We ran vdW-DF3-opt2 on HfTa$_4$ (C2/m) and found that its V/N is 18.6 A^3/atom.

When BeHg$_4$Se$_5$ (I-4) ((001) plane strained biaxially by -1%) is calculated with DFT-HSE06, the V/N is 26.1 A^3/atom.